Computed values

With DFT (PBEsol), we obtain for TiRuAl₄ [Cmmm, #65] an elastic-constant Debye temperature T_D of 491.0 K. Calculations on SnCoGe [F4̄3m, #216] with DFT (PBEsol) yield an elastic-constant Debye temperature T_D of 269.9 K. Calculations on NaO₃At [R3c, #161] with DFT (PBEsol) yield an elastic-constant Debye temperature T_D of 299.1 K. Calculations on KTlPb₂Br₆ [R3, #146] with SOGGA yield an elastic-constant Debye temperature T_D of 96.56 K. With DFT (PBEsol), we obtain for trirutile ZnTa₂O₆ an elastic-constant Debye temperature T_D of 468.5 K. Calculations on CsMgH₂F [P4/mmm, #123] with SOGGA yield an elastic-constant Debye temperature T_D of 393.0 K. With DFT (PBEsol), we obtain for ScZrRu₂ [P4/mmm, #123] an elastic-constant Debye temperature T_D of 405.1 K. With DFT (PBEsol), we obtain for LaLuH₄ [P4/nmm, #129] (2 + 2 superlattice) an elastic-constant Debye temperature T_D of 359.6 K. Calculations on CaZn₃O₄ [Pm3̄m, #221] with rigid-ion Morse (force field) yield an elastic-constant Debye temperature T_D of 588.3 K. With DFT (PBEsol), we obtain for NbWMoSi6 [Fmm2] an elastic-constant Debye temperature T_D of 654.0 K. With DFT (PBEsol), we obtain for Rb₄AuBr₂Cl [P2/m, #10] an elastic-constant Debye temperature T_D of 128.4 K. Calculations on KRhSe2 [R-3m] with DFT (PBEsol) yield an elastic-constant Debye temperature T_D of 277.1 K. Calculations on Ta₅TiN₆ [Imm2, #44] with DFT (PBEsol) yield an elastic-constant Debye temperature T_D of 569.6 K. Calculations on GeTiO₄ [P2/c, #13] with DFT (PBEsol) yield an elastic-constant Debye temperature T_D of 718.3 K. Calculations on InBSb2 [P-4m2] with DFT (PBEsol) yield an elastic-constant Debye temperature T_D of 228.2 K. Calculations on HfVTi₂N₄ [Pmmm, #47] with DFT (PBEsol) yield an elastic-constant Debye temperature T_D of 720.8 K.